Formula; Symmetry; Theory; Mean electron mass [electron masses]
SbS8Cl3; P-1; r2SCAN+rVV10; 2.90